- Ti2WVSi4 (Pmmm): DFT-PBEsol atomic volume 13.8 Å^3/atom